Calculations on an O atom (bonded to 2 In and 1 Ga; 3.96 Å from the defect) at an O vacancy (charge +2; the missing O was bonded to 1 In, 1 Ga and 1 Zn; nearest metals Zn at 2.2 Å, Ga at 3.0 Å, Zn at 3.4 Å, In at 3.4 Å and Zn at 3.4 Å) in low-density a-InGaZnO₄ (ρ = 5.24 g/cm³) with HSE06 on r2SCAN geometries (remark: such values missed their lab check; a learned potential made the glass; the structure isn't a minimum in HSE06; includes a lasting rearrangement of the glass) yield a ¹⁷O quadrupole coupling constant (C_Q) of 5.48 MHz.